Computed values

Task: estimate the r2SCAN+rVV10 result for Cs2LiTbCl6 (Fm-3m).
Answer: formation energy -2.5 eV/atom

Q: What does r2SCAN give for triclinic Ga2BaSiS6 (#1)?
A: The elastic constant (C44) is 23.4 GPa, the elastic constant (C55) is 11.5 GPa, the elastic constant (C66) is 20.6 GPa, the elastic constant (C14) is 4.8 GPa, the elastic constant (C15) is 0.1 GPa and the elastic constant (C16) is 3.8 GPa.

Q: What does r2SCAN give for Ir11Zn6B6 (Pmmm)?
A: The absorption of a small sphere in water (400 to 700 nm) is 14 μm²/μm³ and the absorption of a small sphere in water (700 to 1350 nm) is 5.0 μm²/μm³.

Q: What does r2SCAN+rVV10 give for triclinic YPSe4 (#2)?
A: The elastic constant (C11) is 66.3 GPa, the elastic constant (C12) is 11.0 GPa, the elastic constant (C13) is 14.5 GPa, the elastic constant (C22) is 60.8 GPa, the elastic constant (C23) is 8.1 GPa and the elastic constant (C33) is 23.7 GPa.

Q: What does r2SCAN give for orthorhombic AuCuRb2F8 (#71)?
A: The formation energy is -2.0 eV/atom.

Q: What does r2SCAN give for Hf3Zr3Sn2 (Pmmm)?
A: The states at the Fermi level is 0.83 per eV per atom.

Q: What does r2SCAN give for tetragonal InPd2Mg3 (#123)?
A: The volume is 18 Å³/atom.

Task: estimate the r2SCAN+rVV10 result for monoclinic CrPTeS3 (#12).
Answer: electron mass within layers 0.50 m_e, electron density of states mass 1.3 m_e, effective density of conduction states at 300 K 3.8e+19 per cm³, distance to the next conduction band of its spin 0.21 eV, hole mass 0.92 m_e and hole mass within layers 1.2 m_e

Task: estimate the r2SCAN result for orthorhombic La2SiN3 (#64).
Answer: permittivity at 633 nm (ε1) 2.1 and permittivity at 633 nm (ε2) 1.7

Q: What does r2SCAN give for monoclinic MnMg4S5 (#12)?
A: The volume is 18 Å³/atom.

Q: What does r2SCAN give for tetragonal Pt9HfSc2 (#123)?
A: The colour CIELAB (L*) is 81, the colour CIELAB (a*) is 0.00, the colour CIELAB (b*) is -2 and the colour CIELAB (C*) is 2.

Task: estimate the r2SCAN+U+rVV10 result for trigonal CoMg2Br6 (#162).
Answer: quadrupole coupling size (Co) 83.4 MHz, highest NQR line (Co) 17.9 MHz, field gradient Vzz (Br) 5.99 ×10²¹ V/m², field gradient's asymmetry (Br) 0.49, quadrupole coupling size (Br) 44.7 MHz and highest NQR line (Br) 23.2 MHz

Q: What does r2SCAN give for orthorhombic AlMgRbH6 (#74)?
A: The nearest neighbours (Al–H) is 1.71 Å, the nearest neighbours (Mg–H) is 1.91 Å and the nearest neighbours (Rb–H) is 2.86 Å.

Task: estimate the r2SCAN result for cubic Cu3BaNa4F12 (#204).
Answer: formation energy -2.6 eV/atom

Task: estimate the r2SCAN result for TiTa2Nb (F-43m).
Answer: states at the Fermi level per eV per atom of its element (Ti 3d) 1.43, states at the Fermi level per eV per atom of its element (Ta 5d) 1.08 and states at the Fermi level per eV per atom of its element (Nb 4d) 1.14

Task: estimate the r2SCAN shifted to the HSE06 gap result for RbLiTlF5 (C2/c).
Answer: refractive index at long wavelengths 1.47, electronic permittivity 2.16, refractive index at 589 nm 1.48, birefringence at long wavelengths 0.022, birefringence at 589 nm 0.023 and Abbe number 49